First-principles data

When perovskite-type LuRh$_3$B is calculated with r2SCAN+rVV10, for the best-conducting or the mean polarisation, the lowest plasmon energy ħω_p (highest-conductivity or averaged polarization) is 7.76 eV. We ran HSE06 hybrid DFT on rhombohedral TmOCl (R-3m) (remark: 4f levels left out) and found that its calculated E$_g$^dir is 6.47 eV. When rhombohedral NaSnI$_3$ (R3c) is calculated with HSE06 hybrid DFT, the calculated band gap is 1.9 eV. We ran r2SCAN+rVV10 on Zr3NiN (Cmcm) and found that its largest principal plasma frequency is 3.70 eV and its ω$_p$,max/ω$_p$,mid is 1.1.